Simulation summary

dielectric-dependent range-separated hybrid r2SCAN run on interstitial Li inside the layer in free-standing monolayer 2H-MoTe2 (remark: the same atoms are lower as another defect; such values missed their lab check) finished: trap level Et − Ev (+/0) = 0.11 eV, trap depth Ec − Et (+/0) = 1.79 eV, ε(+1/0) − E_vac = -5.29 eV, trap level Et − Ev (0/-) = 1.46 eV, trap depth Ec − Et (0/-) = 0.44 eV, ε(0/-1) − E_vac = -3.94 eV
r2SCAN with HSE06 band edges run on ordered Ge0.25Si0.75 in No. 115, Cu interstitial, ordered alloy (remark: a lower state may be missing; less sure for a partly filled d or f shell; may be too deep; only probably shallow; this method missed its lab check) finished: trap level Et − Ev (+/0) = 0.77 eV, trap depth Ec − Et (+/0) = 0.15 eV
HSEsol run on dicopper oxide in No. 224, substitutional Zn impurity at the Cu site, lowest-energy structure taken separately for each charge (remark: not checked against measurements) finished: trap level Et − Ev (+/0) = 1.40 eV, rate of change with pressure of ET − EV for the (+1/0) level = 0 meV/GPa, pressure coefficient of EC − ε(+1/0) = 23 meV/GPa
G0W0@r2SCAN + r2SCAN relaxation energies run on alpha-trisilicon tetranitride in No. 159, substitutional Br impurity at the N site, substitutional on Wyckoff letter c (multiplicity 6), silicon coordination number 3, mean neighbour distance 1.73 Å (remark: a charge may not be stable; an unsure finite-size correction; the carriers may be the host's own; the host's gap may be too narrow; not converged with the cell's size; not checked against measurements) finished: trap level Et − Ev (2-/3-) = 6.34 eV
HSE06 run on α-aluminium oxide, Ru interstitial, spin state with total moment 1 μB for defect charge +3 and 0 μB for defect charge +2, metastable form of the defect at charge +3 finished: trap level Et − Ev (3+/2+) = 1.74 eV, trap depth Ec − Et (3+/2+) = 6.37 eV
r2SCAN+rVV10+SOC run on an adatom of Cu on free-standing monolayer InSe (remark: the same atoms are lower as another defect; such values missed their lab check) finished: trap level Et − Ev (+/0) = 1.55 eV, trap depth Ec − Et (+/0) = 0.49 eV, ε(+1/0) − E_vac = -4.69 eV, trap level Et − Ev (0/-) = 1.74 eV, trap depth Ec − Et (0/-) = 0.30 eV, ε(0/-1) − E_vac = -4.50 eV
DD-RSH-CAM run on zinc-blende ZnSe in F-43m, P on Se's site (remark: a lower state may be missing; this method missed its lab check) finished: trap level Et − Ev (0/-) = 0.74 eV, trap depth Ec − Et (0/-) = 2.34 eV; vs experiment: ZnSe (F-43m): defect level above the valence band 0.68 eV (for P, acceptor), defect level above the valence band 85 meV (for P, acceptor)
DD-RSH-CAM run on gallium(III) antimonide-I, Cu interstitial (remark: an unsure finite-size correction; a lower state may be missing; the guest may have taken a host atom's site; spin-orbit coupling matters here, and is left out; less sure for a partly filled d or f shell; this method missed its lab check) finished: trap level Et − Ev (+/-) = 0.75 eV, trap depth Ec − Et (+/-) = 0.27 eV
r2SCAN with HSE06 band edges run on ordered Hf0.5Zr0.5O2 in No. 4, substitutional C impurity at the Zr site, ordered alloy (remark: an unsure finite-size correction; the carriers may be the host's own; a charge may not be stable; the host's gap may be too narrow) finished: trap level Et − Ev (3-/4-) = 5.31 eV, trap depth Ec − Et (3-/4-) = 0.39 eV
DD-r2SCAN run on magnesium monoxide in No. 225, substitutional Ga impurity at the Mg site, lowest-energy structure taken separately for each charge (remark: not checked against measurements) finished: trap level Et − Ev (+/-) = 7.26 eV, rate of change with pressure of ET − EV for the (+1/-1) level = 48 meV/GPa, pressure coefficient of EC − ε(+1/-1) = 17 meV/GPa
G0W0@r2SCAN + r2SCAN relaxation energies run on monoclinic zirconium oxide in No. 14, N interstitial (remark: a lower state may be missing; a charge may not be stable; the host's gap may be too narrow; not converged with the cell's size; not checked against measurements) finished: trap level Et − Ev (0/-) = 2.53 eV
HSE06 run on 2H-MoSe2 in P63/mmc, As on Mo's site (remark: not converged with the cell's size; a charge may not be stable; this method missed its lab check) finished: trap level Et − Ev (+/0) = 0.03 eV, trap depth Ec − Et (+/0) = 1.38 eV
DD-r2SCAN run on zirconium(IV) silicate in No. 141, substitutional P impurity at the Si site, lowest-energy structure taken separately for each charge (remark: not checked against measurements) finished: trap level Et − Ev (+/-) = 6.52 eV, rate of change with pressure of ET − EV for the (+1/-1) level = 21 meV/GPa, pressure coefficient of EC − ε(+1/-1) = 6 meV/GPa
r2SCAN+rVV10 with HSE06 band edges run on h-boron nitride, substitutional Ge impurity at the B site (remark: the host's gap may be too narrow; this method missed its lab check) finished: trap level Et − Ev (+/0) = 2.75 eV, trap depth Ec − Et (+/0) = 2.77 eV, trap level Et − Ev (0/-) = 3.18 eV, trap depth Ec − Et (0/-) = 2.33 eV
DD-RSH-CAM run on Al7BN8 in No. 8, substitutional Mo impurity at the B site, ordered alloy (remark: less sure for a partly filled d or f shell) finished: trap level Et − Ev (0/-) = 4.22 eV, trap depth Ec − Et (0/-) = 1.70 eV
HSE06 run on vacancy of S beside a vacancy of S in free-standing monolayer PdS2 (pentagonal) (remark: such values missed their lab check) finished: trap level Et − Ev (+/0) = 0.35 eV, trap depth Ec − Et (+/0) = 1.83 eV, ε(+1/0) − E_vac = -5.85 eV, trap level Et − Ev (0/-) = 1.77 eV, trap depth Ec − Et (0/-) = 0.42 eV, ε(0/-1) − E_vac = -4.43 eV